First-principles data

Calculations on gallium replacing silicon complexed with nitrogen replacing oxygen (Ga_Si–N_O) in low quartz (silicon dioxide) (in its lowest form at each charge) with DFT-r2SCAN (remark: not checked against measurements) yield a relaxation volume (charge -1, Fermi level at the valence band top) of 12.1 Å³ and a relaxation volume (charge -1, Fermi level at the conduction band bottom) of -2.8 Å³. Calculations on cobalt replacing aluminum (Co_Al) in rhombohedral lanthanum aluminum oxide in R-3c, #167 (in its lowest form at each charge) with DFT-HSE06 (remark: rough, as the host's stress is far from linear; a doubtful electronic state; not checked against measurements) yield a relaxation volume (charge +1, Fermi level at the valence band top) of -0.6 Å³ and a relaxation volume (charge +1, Fermi level at the conduction band bottom) of -2.1 Å³. With DFT-r2SCAN, we obtain for diffusion of interstitial helium in tungsten disilicide (WSi2) in I4/mmm, #139 (at the highest saddle for diffusion in three dimensions, He next to 1 W) (remark: rough, from a coarse k-mesh) a relaxation volume of 10.4 Å³. Calculations on Zr on Al's site next to interstitial H in alpha-Al2O3 in R-3c (in its lowest form at each charge) with DFT-r2SCAN (remark: the pair may not be bound; not checked against measurements) yield a relaxation volume (charge +2, Fermi level at the valence band top) of 17.0 Å³, a relaxation volume (charge +2, Fermi level at the conduction band bottom) of 32.9 Å³, a slope of the formation energy with tensile biaxial strain in the (001) plane (charge +2, Fermi level at the valence band top) of -163 meV/%, a slope of the formation energy with tensile strain under uniaxial stress along [100] (charge +2, Fermi level at the valence band top, minimum over orientations) of -85 meV/% and a slope of the formation energy with tensile strain under uniaxial stress along [100] (charge +2, Fermi level at the valence band top, maximum over orientations) of -7 meV/%.